First-principles data

AgCuHgSiS4 (I-4, No. 82), F dopant on a S site (F(S))
functional: r2SCAN with HSE06 band edges
ε(-1/+1) − E_v: 1.16 eV
E_c − ε(-1/+1): 0.30 eV

barium bismuth aluminum sulfide (Ba2BiAlS5) (Cmc2_1, No. 36), (100) facet, Ba2BiAlS5 termination above Ba2BiAlS5
functional: r2SCAN+rVV10
outward shift δz of outer Ba atoms with respect to mid-slab: -0.10 Å
outward shift δz of outer Bi atoms with respect to mid-slab: -0.16 Å
outward shift δz of outer Al atoms with respect to mid-slab: -0.55 Å

Ba2RuO2Se2 (C2/m, No. 12), (001) facet, BaSe termination above O, from the bulk band edges
functional: r2SCAN meta-GGA
CBM depth below vacuum: 2.41 eV

V2O5 (C2/m), neutral V vacancy, V-rich
functional: r2SCAN+rVV10
defect formation energy without geometry optimisation: 16.41 eV
net moment change: 1 μB

mercury phosphide (HgP2) (Pna2_1, No. 33), Ge dopant on a P site (Ge(P)), site 4a at 0.12 0.44 0.35
functional: r2SCAN with HSE06 band edges
ε(-1/0) − E_v: 0.20 eV
E_c − ε(-1/0): 1.72 eV

HfxV1−xO2 (x = 0.875) (P2_1/c, No. 14), statistically disordered mixed crystal
functional: r2SCAN meta-GGA
average first-neighbour Hf–O interatomic distance: 2.14 Å
average first-neighbour V–O interatomic distance: 2.07 Å

K2Zn(H2P2O7)2·2H2O (P-1), Mn on Zn's site
functional: r2SCAN with HSE06 band edges
ε(+1/+2) − E_v: 1.62 eV
E_c − ε(+1/+2): 5.51 eV
ε(0/+1) − E_v: 2.76 eV
E_c − ε(0/+1): 4.38 eV

spinel Sn3N4 (Fd-3m, No. 227), O dopant on a N site (O(N)), in equilibrium with the phases into which the crystal would decompose
functional: r2SCAN with HSE06 band edges
remark: Its formation energy is below zero at every Fermi level, so either the crystal takes up this defect in bulk, or a competing phase that would limit it isn't listed
energy of formation for net charge +1 with the electron chemical potential at the VBM: -1.81 eV
energy of formation for net charge 0 with the electron chemical potential at the VBM: -0.18 eV

Ti4Al2CN (P-3m1, No. 164), (10-11) facet, Ti termination above C
functional: r2SCAN meta-GGA
WF: 3.28 eV

barium phosphide (Ba5P4) (Pnma, No. 62), (010) facet, P termination above 2 Ba, from the bulk band edges
functional: r2SCAN+rVV10
ionization energy: 4.22 eV

cotunnite-type BaBrCl, (101) facet, Br termination above Ba
functional: r2SCAN+rVV10
energy of occupied surface states above the valence band maximum: 0.68 eV
direction-averaged surface stress (tensile positive): 0.1 N/m

Na4MgTeO6 (C2, No. 5), Mg antisite on the Na site (Mg(Na)), site 2b at 0 0.16 0.5
functional: r2SCAN with HSE06 band edges
remark: further charges may be stable
unpaired-electron count n_unp at a net charge of +1: 0.00
unpaired-electron count n_unp at a net charge of 0: 1